Computed values

PBEsol predicts that a (11-20) film of AlSb (thickness ~11 Å, As replacing the outermost Sb atoms) has an electron affinity (EA) of 4.03 eV.
HSE06@PBE predicts that the (11-20) surface of MgZnSSe (space group P3m1) (12.1 Å film) has an electron affinity (EA) of 3.44 eV.
r²SCAN predicts that the (10$\bar{1}$0) surface of 4H-ZnSe (t$_{film}$ = 10.3 Å) has an electron affinity (EA) of 3.89 eV. As measured, ZnSe (cubic, F-43m) has an electron affinity of 4.09 eV.
PBE predicts that a sheet of ordered InSe$_{0.75}$S$_{0.25}$ (remark: doubtful) has an electron affinity (EA) of 4.53 eV.
PBEsol+D3 predicts that the (11$\bar{2}$0) surface of In$_{2}$AlP$_{3}$ (space group P3m1) (t$_{film}$ = 4.1 Å) has an electron affinity (EA) of 3.59 eV.
vdW-DF-cx predicts that a sheet of PbGe$_{3}$Se$_{4}$ (remark: doubtful) has an electron affinity (EA) of 3.69 eV.
PBE predicts that the (11$\bar{2}$0) surface of Ga$_{2}$NP (space group P3m1) (t$_{film}$ = 3.6 Å) has an electron affinity (EA) of 3.15 eV.
PBE0@PBE predicts that the (100) surface of γ-P3N5 (space group Imm2) (5.2 Å film) has an electron affinity (EA) of 4.10 eV.
HSE06@PBE gives a sheet of Sb2Se3 (space group Pnma) (1 layer) an electron affinity (EA) of 4.12 eV. Experiment gives Sb2Se3 (Pnma) an electron affinity of 4.15 eV.
LDA gives the (001) surface of monoclinic HfO$_{2}$ (space group P2$_{1}$/c) (t$_{film}$ = 10.3 Å) an electron affinity (EA) of 3.77 eV. In experiments on HfO2 (phase not stated), the electron affinity is 2.5 eV.
r²SCAN gives a (110) film of GaAs (~8 Å thick) an electron affinity (EA) of 3.91 eV.
LDA predicts that the (11$\bar{2}$0) surface of In$_{2}$GaAs$_{3}$ (space group P3m1) (t$_{film}$ = 8.4 Å) has an electron affinity (EA) of 4.26 eV.
PBE+D3(BJ) predicts that a (10-10) film of BaCl$_{2}$ (thickness ~14 Å, F replacing the outermost Cl atoms) has an electron affinity (EA) of 1.94 eV.
PBEsol predicts that a sheet of ordered W$_{0.5}$Mo$_{0.5}$O$_{3}$ (space group Pm) (2L) (remark: doubtful) has an electron affinity (EA) of 8.08 eV.
HSE06 predicts that the (11$\bar{2}$0) surface of AgCuI$_{2}$ (space group P3m1) (t$_{film}$ = 10.8 Å) has an electron affinity (EA) of 3.18 eV.
PBE+D3 gives a sheet of BiSbS$_{2}$I$_{2}$ (space group Pmn2$_{1}$) (2L) an electron affinity (EA) of 4.20 eV.
r2SCAN+D3(BJ)-ATM gives the (100) surface of orthorhombic perovskite SrHfO$_{3}$ (space group Pnma) (t$_{film}$ = 5.8 Å) an electron affinity (EA) of 1.44 eV.
PBE predicts that the (11-20) surface of GaAlSb2 (space group R3m) (4.3 Å film) has an electron affinity (EA) of 3.48 eV.
r²SCAN predicts that the (001) surface of rocksalt CdO (t$_{film}$ = 11.8 Å) has an electron affinity (EA) of 4.79 eV.
PBE+D3(BJ) predicts that a substitutional Si impurity at the As site (Si$_{\mathrm{As}}$) (site 3 of 3) in a sheet of ordered GeAs$_{0.5}$P$_{0.5}$ (doped with 11.1% silicon) (remark: doubtful) has an electron affinity (EA) of 4.80 eV.
PBE gives the (010) surface of GeSi2 (space group Imm2) (11.8 Å film, hydrogen-capped) an electron affinity (EA) of 3.60 eV.
HSEsol gives a sheet of WSSe (remark: doubtful) an electron affinity (EA) of 3.81 eV.
PBE gives a (010) film of InAl$_{2}$P$_{3}$ (slab thickness ca. 12 Å, Miller indices {110} in the underlying cubic lattice, As substitution at the outermost P positions) an electron affinity (EA) of 4.26 eV.
LDA gives the (100) surface of MgZn$_{2}$O$_{3}$ (space group C2/m) (t$_{film}$ = 13.4 Å) an electron affinity (EA) of 4.36 eV.
r2SCAN+rVV10 gives a sheet of ordered In$_{0.5}$Ga$_{0.5}$Se (space group P6$_{3}$mc) (4L) (remark: doubtful) an electron affinity (EA) of 4.22 eV.
PBEsol predicts that the (001) surface of YNbO$_{4}$ (space group P2/c) (t$_{film}$ = 10.6 Å) has an electron affinity (EA) of 3.75 eV.
PBE gives the (11$\bar{2}$0) surface of WZ InP (t$_{film}$ = 8.4 Å) an electron affinity (EA) of 3.96 eV. As measured, InP (cubic, F-43m) has an electron affinity of 4.4 eV.
revTPSS gives the (11$\bar{2}$0) surface of ordered SnSe$_{0.5}$Te$_{0.5}$ (space group R$\bar{3}$m) (t$_{film}$ = 8.7 Å) an electron affinity (EA) of 3.95 eV.
HSE06 gives a substitutional Ti impurity at the Hf site (Ti$_{\mathrm{Hf}}$) in a sheet of HfSe$_{2}$ (on 1 of 12 sublattice sites) an electron affinity (EA) of 4.90 eV.
LDA gives the (11$\bar{2}$0) surface of AgGaO$_{2}$ (space group P3m1) (t$_{film}$ = 7.7 Å) an electron affinity (EA) of 5.42 eV.
WC predicts that the (010) surface of ordered In$_{0.75}$Ga$_{0.25}$N (space group Cm) (t$_{film}$ = 8.6 Å) has an electron affinity (EA) of 4.87 eV.
LDA gives the (001) surface of HfOS (space group P213) (5.6 Å film) an electron affinity (EA) of 3.39 eV.